First-principles data

At the r²SCAN level, SrAl2S4 (space group Cccm) shows an atomic volume of 23.6 Å³/atom.

At the r²SCAN level, orthorhombic Ac3NSb2 (space group Pnma) shows a magnetic moment per atom of 0.00 Bohr magnetons per atom.